First-principles data

monoclinic Pt3Pd2Ni3Si4 [No. 6], under uniaxial strain of +1% in the [001] direction; DFT-PBE; a-axis length 6.290 Å; b-axis lattice constant 3.570 Å; lattice constant c 7.252 Å; ρ_calc 11.08 g/cm^3; average nearest-neighbor distance 2.351 Å; minimum first-shell coordination distance d_min of Si 2.216 Å
HfZr3O8 [P-4m2]; DFT-PBEsol; a-axis length 3.580 Å; lattice constant c 10.34 Å; ρ_calc 7.270 g/cm^3; average nearest-neighbor distance 2.072 Å
YScAl4N6 [Cm], -1.5% biaxial strain in the (001) plane; DFT-r2SCAN; a-axis length 15.44 Å; b-axis lattice constant 2.969 Å; lattice constant c 5.542 Å; ρ_calc 4.473 g/cm^3; average nearest-neighbor distance 2.023 Å; minimum first-shell coordination distance d_min of Sc 2.111 Å
rhombohedral AgNiAsBr [No. 160], under an applied pressure of 1.5 GPa; DFT-PBE; a-axis length 3.535 Å; lattice constant c 21.93 Å; ρ_calc 6.746 g/cm^3; average nearest-neighbor distance 2.510 Å; minimum first-shell coordination distance d_min of Ni 2.394 Å; largest Ni–ligand distance in the first coordination shell 2.573 Å
tetragonal RbNi4In2 [No. 140]; DFT-PBE; a-axis length 8.240 Å; lattice constant c 7.715 Å
tetragonal scandium orthotantalate [No. 115], under an applied pressure of 3 GPa; DFT-PBEsol; a-axis length 3.469 Å; lattice constant c 5.099 Å; ρ_calc 7.846 g/cm^3; average nearest-neighbor distance 2.010 Å; minimum first-shell coordination distance d_min of O 1.976 Å; largest O–ligand distance in the first coordination shell 2.044 Å
rhombohedral ordered SnS1.25Se0.75 [No. 160]; DFT-r2SCAN; a-axis length 7.493 Å; lattice constant c 18.53 Å; ρ_calc 4.823 g/cm^3; average nearest-neighbor distance 2.614 Å; minimum first-shell coordination distance d_min of Sn 2.581 Å; largest Sn–ligand distance in the first coordination shell 2.710 Å
orthorhombic HfNbTi2O8 [No. 65]; DFT-PBEsol; a-axis length 6.635 Å; b-axis lattice constant 6.669 Å; lattice constant c 6.108 Å; ρ_calc 6.084 g/cm^3; average nearest-neighbor distance 1.991 Å
LiNbO2 [P63/mmc], +1% biaxial strain in the (11-20) plane; DFT-PBEsol; a-axis length 2.910 Å; lattice constant c 10.49 Å; ρ_calc 5.727 g/cm^3; average nearest-neighbor distance 2.118 Å; minimum first-shell coordination distance d_min of Nb 2.127 Å; largest Nb–ligand distance in the first coordination shell 2.139 Å; vs experiment: unstrained LiNbO2 (hexagonal, P63/mmc): a = 2.906, c = 10.447 Å (X-ray powder diffraction)
orthorhombic NbWMo2Se8 [No. 25], (010) in-plane biaxial strain of -0.8%; PBE+D3(BJ); a-axis length 3.291 Å; b-axis lattice constant 12.65 Å; lattice constant c 5.700 Å; ρ_calc 7.699 g/cm^3; average nearest-neighbor distance 2.534 Å; minimum first-shell coordination distance d_min of Mo 2.529 Å
TbSmFe [P21/c]; DFT-PBE; a-axis length 4.686 Å; b-axis lattice constant 8.515 Å; lattice constant c 7.274 Å; conventional unit-cell parameter β 90.40 deg
WSTe, sheet; DFT-PBE; a-axis length 3.373 Å; b-axis lattice constant 17.37 Å; average nearest-neighbor distance 2.517 Å; vertical height h between the lowest and highest atoms 3.855 Å